DFT results

r2SCAN meta-GGA predicts that TlPr₃ (space group Pm3̄m, cubic) has an optical reflectivity R at 450 nm of 51 %, an optical reflectivity R at 550 nm of 64 %, an optical reflectivity R at 633 nm of 66 % and an optical reflectivity R at 650 nm of 65 %.

r2SCAN meta-GGA gives Mn5Ir (space group Cmmm) an optical reflectivity R at 450 nm of 54 %, an optical reflectivity R at 550 nm of 55 %, an optical reflectivity R at 633 nm of 55 % and an optical reflectivity R at 650 nm of 55 %.

r2SCAN meta-GGA predicts that AlPd₃Y₃ (space group Cmcm, orthorhombic) has an optical reflectivity R at 450 nm of 40 %, an optical reflectivity R at 550 nm of 59 %, an optical reflectivity R at 633 nm of 64 % and an optical reflectivity R at 650 nm of 65 %.

r2SCAN meta-GGA gives U₂SeS (space group R3̄m, rhombohedral) an optical reflectivity R at 450 nm of 37 %, an optical reflectivity R at 550 nm of 49 %, an optical reflectivity R at 633 nm of 52 % and an optical reflectivity R at 650 nm of 53 %.

r²SCAN+rVV10 predicts that Y4ScTe5 (space group I4/m) has an optical reflectivity R at 450 nm of 14 %, an optical reflectivity R at 550 nm of 20 %, an optical reflectivity R at 633 nm of 41 % and an optical reflectivity R at 650 nm of 45 %.

r2SCAN meta-GGA gives AuPdRhNb (space group I4̄m2, tetragonal) an optical reflectivity R at 450 nm of 58 %, an optical reflectivity R at 550 nm of 54 %, an optical reflectivity R at 633 nm of 59 % and an optical reflectivity R at 650 nm of 60 %.

r2SCAN meta-GGA gives InAgY₄ (space group P4/mmm, tetragonal) an optical reflectivity R at 450 nm of 50 %, an optical reflectivity R at 550 nm of 48 %, an optical reflectivity R at 633 nm of 49 % and an optical reflectivity R at 650 nm of 51 %.

r2SCAN meta-GGA gives Au₁₀Pd₂Ba (space group Fmmm, orthorhombic) an optical reflectivity R at 450 nm of 48 %, an optical reflectivity R at 550 nm of 53 %, an optical reflectivity R at 633 nm of 57 % and an optical reflectivity R at 650 nm of 58 %.

r2SCAN meta-GGA gives Ca2MgNiGa6 (space group P-3m1) an optical reflectivity R at 450 nm of 54 %, an optical reflectivity R at 550 nm of 52 %, an optical reflectivity R at 633 nm of 53 % and an optical reflectivity R at 650 nm of 55 %.

r2SCAN meta-GGA predicts that Pd₇ZrSb₂ (space group I4/mmm, tetragonal) has an optical reflectivity R at 450 nm of 58 %, an optical reflectivity R at 550 nm of 61 %, an optical reflectivity R at 633 nm of 61 % and an optical reflectivity R at 650 nm of 61 %.

r2SCAN meta-GGA predicts that Ga₂Mo₂Hf (space group P4/mbm, tetragonal) has an optical reflectivity R at 450 nm of 50 %, an optical reflectivity R at 550 nm of 50 %, an optical reflectivity R at 633 nm of 47 % and an optical reflectivity R at 650 nm of 47 %.

r2SCAN meta-GGA predicts that Y2VMoSi2C (space group Cm) has an optical reflectivity R at 450 nm of 46 %, an optical reflectivity R at 550 nm of 49 %, an optical reflectivity R at 633 nm of 52 % and an optical reflectivity R at 650 nm of 51 %.